r2SCAN meta-GGA predicts that GaTi4N2S [No. 187] has an average net Bader charge per Ga atom of -1.01 e, an average net Bader charge per Ti atom of 1.54 e, an average net Bader charge per N atom of -1.91 e and an average net Bader charge per S atom of -1.34 e.
r2SCAN meta-GGA predicts that V4Mn5Zn [P4/mmm] has an average net Bader charge per V atom of 0.56 e, an average net Bader charge per Mn atom of -0.36 e and an average net Bader charge per Zn atom of -0.41 e.
r2SCAN+U gives BiCrSnO6 [No. 102] an average net Bader charge per Bi atom of 2.65 e, an average net Bader charge per Cr atom of 1.95 e, an average net Bader charge per Sn atom of 2.61 e and an average net Bader charge per O atom of -1.20 e.
r2SCAN+U gives CaNp4O12 [No. 12] an average net Bader charge per Ca atom of 1.63 e, an average net Bader charge per Np atom of 2.83 e and an average net Bader charge per O atom of -1.08 e.
r2SCAN+rVV10 predicts that Cs2TlVSe4 [No. 121] has an average net Bader charge per Cs atom of 0.79 e, an average net Bader charge per Tl atom of 0.52 e, an average net Bader charge per V atom of 1.44 e and an average net Bader charge per Se atom of -0.88 e.
r2SCAN meta-GGA predicts that SrPdCd2 [No. 63] has an average net Bader charge per Sr atom of 1.35 e, an average net Bader charge per Pd atom of -0.94 e and an average net Bader charge per Cd atom of -0.21 e.
r2SCAN+rVV10 gives SrInAlTe4 [P4/nbm] an average net Bader charge per Sr atom of 1.52 e, an average net Bader charge per In atom of 0.85 e, an average net Bader charge per Al atom of 1.98 e and an average net Bader charge per Te atom of -1.09 e.
r2SCAN meta-GGA gives Ca6Zn5Ga [Cmmm] an average net Bader charge per Ca atom of 1.29 e, an average net Bader charge per Zn atom of -1.24 e and an average net Bader charge per Ga atom of -1.56 e.
r2SCAN meta-GGA gives TaCuZn2 [No. 99] an average net Bader charge per Ta atom of 0.66 e, an average net Bader charge per Cu atom of -0.46 e and an average net Bader charge per Zn atom of -0.10 e.
r2SCAN+U predicts that Ca4NiO6 [R-3c] has an average net Bader charge per Ca atom of 1.56 e, an average net Bader charge per Ni atom of 1.44 e and an average net Bader charge per O atom of -1.28 e.
r2SCAN meta-GGA gives Ta3Fe2 [No. 123] an average net Bader charge per Ta atom of 0.54 e and an average net Bader charge per Fe atom of -0.82 e.
r2SCAN+rVV10 gives La4AsS2 [Cmcm] an average net Bader charge per La atom of 1.28 e, an average net Bader charge per As atom of -1.87 e and an average net Bader charge per S atom of -1.63 e.
r2SCAN meta-GGA gives RbNaZn2P2 [No. 164] an average net Bader charge per Rb atom of 0.75 e, an average net Bader charge per Na atom of 0.84 e, an average net Bader charge per Zn atom of 0.44 e and an average net Bader charge per P atom of -1.24 e.
r2SCAN meta-GGA gives Ba4Mg3 [No. 139] an average net Bader charge per Ba atom of 0.66 e and an average net Bader charge per Mg atom of -0.88 e.
r2SCAN meta-GGA predicts that ScPdAu4 [C2/m] has an average net Bader charge per Sc atom of 1.71 e, an average net Bader charge per Pd atom of -0.16 e and an average net Bader charge per Au atom of -0.39 e.
r2SCAN+rVV10 gives Lu(ClO4)3·3H2O [No. 2] an average net Bader charge per Lu atom of 2.36 e, an average net Bader charge per H atom of 0.65 e, an average net Bader charge per Cl atom of 3.38 e and an average net Bader charge per O atom of -1.10 e.